Calculated properties

Formula	Space group	Case	Theory	Remark	Result
gas-phase dissociation AlH(NMe3)⁻ (in loosely held pieces) → AlH⁻ + NMe3	-	-	ωB97M-V//ωB97X-D3(BJ)	not checked against measurements; more diffuse functions might bind the anion more; the ion is at best metastable; a dipole-bound anion wouldn't show in this basis	E$_{diss}$ at 0 K 0.14 eV
a free-standing (101) film of 5 cation layers cut from tetragonal (P42/nmc) Hf0.5Zr0.5O2	-	indexed on a 3.6 × 3.6 × 5.2 Å cell, Hf and Zr in alternate planes, at -1.5% biaxial strain, bare	r2SCAN+rVV10	not checked against measurements	in-plane stress along the 7.05 Å cell edge in the bulk crystal at the same strain (tensile positive) -3.31 GPa; transverse in-plane stress in an equally strained bulk crystal (⊥ to the cell's 7.05 Å side, tension taken as positive) -1.50 GPa; absolute value of the bulk shear stress τ$_{xy}$ at the film's strain (x along the 7.05 Å lattice vector, z along the film normal) 0.00 GPa; surface stress along the 7.05 Å cell edge (tensile positive) 4.85 N/m; diagonal component of the surface stress tensor perpendicular to the 7.05 Å lattice vector (tension taken as positive) 4.14 N/m; absolute shear surface stress along the 7.05 Å lattice vector 0.03 N/m
alpha-quartz SiO2	P3221	C on Si's site next to interstitial H, in its lowest form at each charge	DD-r2SCAN	not checked against measurements	ε(+1/-1) − E$_v$ 6.72 eV; pressure coefficient of ε(+1/-1) − E$_V$ 46 meV/GPa; pressure derivative of the (+1/-1) level depth below the conduction-band minimum 83 meV/GPa
WCl$_6$ on a (2×2)-O overlayer at fcc hollows on Ir(111), θ_O = 1/4 ML	-	coverage 0.98 per nm², intact	r2SCAN+rVV10	not checked against measurements; partly dissociated, with a bond stretched by over 18%; at best metastable, as a reacted form is lower in r2SCAN+rVV10	adsorbate binding energy E$_b$ (more negative = stronger binding) -1.63 eV
H(ad) layer on Sc/Si-terminated ScSi(010) (cell edges c < a < b)	-	1.16 nm² cell	r2SCAN+rVV10//rev-vdW-DF2	not checked against measurements	adsorbate formation energy averaged over the layer, 13.8 nm⁻², with the chemical potential set by H$_2$(g) -0.13 eV; adsorbate formation energy averaged over the layer, 16.3 nm⁻², with the chemical potential set by H$_2$(g) -0.05 eV; adsorbate formation energy averaged over the layer, 20.6 nm⁻², with the chemical potential set by H$_2$(g) 0.05 eV
SrPdIn$_2$	Cmcm, no. 63	r2SCAN structure, axes a < c < b	r2SCAN + SOC + Boltzmann transport with a constant mean free path	the same calculation in r2SCAN missed its lab check	effective carrier density derived from the magnitude of the averaged Hall coefficient at 295 K 5.46 ×10²² cm⁻³; Hall mobility at 295 K divided by the mean free path in nm 0.607 cm² V⁻¹ s⁻¹
Sn replacing Zn, plus added H, near the interface of an amorphous Al$_2$O$_3$ layer on amorphous InGaZn$_4$O$_7$	-	0.3 Å into the amorphous InGaZn4O7 from interface 1	HISS	one site in one model; not checked against measurements	H binding energy at fixed charge state q = +2 (free-atom reference, positive = bound) 2.23 eV; H binding energy at fixed charge state q = +1 (free-atom reference, positive = bound) 3.86 eV; binding energy E$_b$ referenced to an isolated H atom, positive for a bound state, for the Fermi level at the conduction band minimum of amorphous InGaZn$_4$O$_7$ 3.30 eV
W(110)/a-SiO$_2$/W(110) (+1.8 O/nm²)	-	Si atom (bonded to 4 O at 1.60 to 1.62 Å; 4.6 Å into the amorphous SiO2 from the electrode's outer plane) in a stack	r2SCAN ΔSCF	atoms' shifts narrowly missed their lab check; one small model of the interface; the stack has a lower, rebuilt form; the oxide's binding energies are probably too high	Si 2p binding energy relative to the Fermi level, calibrated to one measured line 103.43 eV
clean tungsten (110) surface	-	reaction Hf(NMe2)4 → Hf(NMe2)3* + NMe2* (Hf(NMe2)4 = tetrakis(dimethylamido)hafnium) at a full inhibitor layer of 1,3-dimethylimidazol-2-ylidene (bound by IMe → C5H7N2* + ½ H2; 3.4 per nm²), 1.48 nm² cell	r2SCAN+rVV10	-	Bader atomic charge of the W atom taking part in the reaction, at the transition state 0.26 e; Bader atomic charge of the Hf atom taking part in the reaction, at the transition state 2.34 e; Bader atomic charge of the N atom taking part in the reaction, at the transition state -1.16 e
Si	-	hydrogen-vacancy pair (H$_\text{i}$–V$_\text{Si}$), charge +1, C3v symmetry, local vibrational mode: the highest of 2, mainly a stretch of Si-H	RPBE at r2SCAN's lattice	-	harmonic vibrational frequency (64-site supercell, single k-point) 2090 cm^-1
a Si dangling bond (backed by three O) near the interface of SiO2 on Si(001) (model 4)	-	3.8 Å into the amorphous SiO2 from interface 1, total charge 0, reaction: Si• + H2 → Si-H + H	RPBE	one path at one site in one model; the same calculation in HSE06 missed its lab check	activation energy of the forward reaction 0.51 eV; E$_a$,rev 0.08 eV; ΔE = E$_{final}$ − E$_{initial}$ 0.43 eV
the gas-phase dissociative ionization e⁻ + BF(OH) → BF + OH⁺ + 2 e⁻	-	-	B2GP-PLYP-D3(BJ)//ωB97X-D3(BJ)	not checked against measurements	thermodynamic energy threshold E$_{thr}$ at 0 K 17.03 eV
LaScO$_3$ perovskite	-	(111) film at 0% biaxial strain, space group Pnma, pseudocubic axes a ≤ b ≤ c	PBEsol	not checked against measurements; functionals give different space groups	lattice constant a 4.009 Å; b-axis lattice constant 4.044 Å; lattice parameter c 4.044 Å; V$_{cell}$/Z 65.55 Å3; mean bridging-anion bond angle between neighbouring octahedra 148.0 °; maximum deviation from 90° of the angles between lattice vectors 0.5 °
chlorinated monoclinic HfO2(-111), with 9.2 Cl per nm²	-	reaction Hf* + Cl* + Hacac(g) → Hf(acac)* + HCl(g) at a top Hf atom (originally bonded to 4 O and 3 Cl), 1.31 nm² cell	r2SCAN+rVV10	not checked against measurements; includes the strain of a crowded layer; may include a rearrangement of the surface	reaction energy ΔE for taking up the ligand -1.09 eV
LaPdGa$_6$	P4/mmm, no. 123	r2SCAN structure	PBEsol + Boltzmann transport with a constant mean free path	the same calculation in r2SCAN missed its lab check; so anisotropic that a polycrystal's value can lie far from the mean	ordinary Hall coefficient R$_0$ at 295 K in a weak field parallel to a (negative for electron-like carriers) 7.28 ×10⁻¹⁰ m³/C; low-field ordinary Hall coefficient R$_H$ at 295 K for B ∥ c 1.29 ×10⁻¹⁰ m³/C; ordinary Hall coefficient R$_0$ in the weak-field limit at 295 K, averaged over directions (negative for electron-like carriers) 5.28 ×10⁻¹⁰ m³/C
single Sc adatom on a free-standing pristine 1T-ZrS$_2$ monolayer	-	-	r2SCAN+rVV10	not checked against measurements; assumes that the spin changes freely	out-of-plane migration barrier through the layer from the landing site 2.94 eV